DFT results

zirconium tantalum carbide (ZrTa3C4) (R-3m, #166) was studied in PBEsol, where its E_f equals -0.77 eV per atom.
tin zinc selenide (SnZnSe2) (P-6m2, #187) was studied in LDA (remark: doubtful: it includes the strain energy of another functional's geometry), where its E_f equals -0.31 eV per atom.